First-principles data

We ran r²SCANh on CaMgSe$_2$ (R3m) (remark: doubtful: it includes the strain energy of another functional's geometry) and found that its structural energy difference relative to the R$\bar{3}$m form is 82.65 meV per atom.

We ran rSCAN on ScAuS2 (R3m) (remark: doubtful: it includes the strain energy of another functional's geometry) and found that its structural energy difference relative to the R$\bar{3}$m form is 123.8 meV per atom.

We ran DFT-PBEsol on AgRhS$_2$ (R3m) and found that its structural energy difference relative to the R$\bar{3}$m form is 35.77 meV per atom, its m$_h$* (harmonic average over directions) is 1.677 m0, its isotropic shear modulus μ (Hill approximation) is 31.48 GPa, its aggregate Young's modulus Y (VRH) is 86.08 GPa and its VRH Poisson's ratio is 0.367.

We ran optPBE-vdW on BSe (P-3m1) and found that its structural energy difference relative to the R$\bar{3}$m form is 1.89 meV per atom.

When monoclinic sodium azide is calculated with TPSS (remark: doubtful: it includes the strain energy of another functional's geometry), the structural energy difference relative to the R$\bar{3}$m form is 5.31 meV per atom.

When Sb$_2$S$_2$Te (C2/m) is calculated with DFT (LDA) (remark: doubtful: it includes the strain energy of another functional's geometry), the structural energy difference relative to the R$\bar{3}$m form is 7.89 meV per atom.

We ran PBEsol+D3 on ordered BaSe$_{0.5}$Te$_{0.5}$ (R3m) and found that its structural energy difference relative to the R$\bar{3}$m form is 74.88 meV per atom.

We ran PET-MAD-S 1.6 (machine-learned potential) on MgHfN$_2$ (Pnma) and found that its structural energy difference relative to the R$\bar{3}$m form is 59.37 meV per atom.